According to rev-vdW-DF2, an ordered monolayer of the sulfonic acid C8H18O3S (R-SO3H → RSO3* + H*, R = octyl, H* on a surface anion) on uncoated wurtzite-phase ZnO (101̄0) (3.98 molecules per nm², 2 per cell) (remark: this kind of calculation missed its lab check; such tilts were far too large) has an average angle between the molecular tails and the surface normal of 43 deg.
According to rev-vdW-DF2, an ordered monolayer of the thiol C7H8S (R-SH → RS* + ½ H2, R = benzyl) on bare Ir(111) substrate (3.93 molecules per nm², 2 per cell) (remark: this kind of calculation missed its lab check; such tilts were far too large) has an average angle between the molecular tails and the surface normal of 42 deg.